First-principles data

monoclinic Ag2HgSnSTe3 (#8)
functional: LDA
heat of formation: -0.14 eV atom⁻¹